Calculations on an In atom (bonded to 6 O; 3.52 Å from the defect) at an O vacancy (charge 0; the missing O was bonded to 1 In and 2 Ga; nearest metals Ga at 1.7 Å, In at 2.0 Å, Ga at 2.1 Å, Ga at 3.0 Å and Zn at 3.3 Å) in amorphous InGaZnO4 generated with a cooling rate of 270 K/ps with DFT-r2SCAN (remark: not checked against measurements; a learned potential made the glass; with the core hole its sign may differ) yield an In 1s XPS binding energy shift (initial-state approximation) referenced to the mean of all In sites in the defect-free film of -0.53 eV and a change in the atom's initial-state In 1s binding energy on introducing the defect of -0.06 eV.